DFT results

We ran GGA-PBEsol on N on O's site in a stack of monoclinic HfO2(010) between TiN(001) electrodes with 7.5 more O per nm² (interface #1, 1.5 Å from the electrode's outermost atomic layer, first shell of 1 Hf and 1 Ti, 9.4×10¹³/cm²) (remark: one site in one model) and found that its defect-induced gain in Bader electrons of the electrode is -0.40 and its nitrogen Bader charge is -1.36 e.
We ran r²SCAN on O-vacancy defect in a sandwich of Ru(0001), amorphous Al2O3 and Ru(0001) (in the a-Al2O3 dielectric, 5.5 Å from the terminating plane of the electrode at interface 2, first shell of 3 Al, density per area 10.5×10¹³ cm⁻²) (remark: one site in one model) and found that its defect-induced gain in Bader electrons of the electrode is 1.30 and its minimum Al–Al separation across the vacancy is 2.98 Å.
We ran HSE on oxygen vacancy defect in a monoclinic-phase ZrO2(010) capacitor with top and bottom TiN(001) electrodes and 5.5 more oxygen atoms per nm² (within the monoclinic ZrO2 layer, d = 4.4 Å from the electrode's outermost plane, interface 1, 4 Zr neighbours, 9.2×10¹³ cm^-2) (remark: one site in one model; only metastable here) and found that its defect-induced gain in Bader electrons of the electrode is 0.03 and its minimum Zr–Zr separation across the vacancy is 3.43 Å.
When interstitial O in a stack of orthorhombic Hf0.5Zr0.5O2 between TiN(111) electrodes with 5.6 more O per nm² (1.2 Å from the electrode's outer plane at interface 1, 6.3×10¹³ per cm²) is calculated with r²SCAN (remark: one site in one model; the defect moves or rebonds away from this site), the defect-induced gain in Bader electrons of the electrode is -0.01, the shortest interatomic distance from the O atom to a bonded neighbor, Hf is 2.04 Å and the oxygen Bader charge is -1.39 e.
We ran LAK on N_O in W(001)/o-Hf0.5Zr0.5O2/W(001) (interface #2, 1.8 Å from the electrode's outermost atomic layer, first shell of 1 W and 2 Zr, 7.5×10¹³/cm²) (remark: one site in one model) and found that its defect-induced gain in Bader electrons of the electrode is -0.24 and its nitrogen Bader charge is -1.59 e.